Simulation summary

NdPtSb (space group P63mc, hexagonal) by r²SCAN → permittivity at 633 nm (ε1) 4.2, permittivity at 633 nm (ε2) 19